Computed values

Formula & Symmetry & Functional & Result \\
\hline
ordered ZrS1.75Se0.25 & R3m, No. 160 & PBE0@PBE & calculated energy band gap 1.97 eV \\
CsInO2 & P63/mmc, No. 194 & PBEsol & calculated Eg (direct) 2.099 eV \\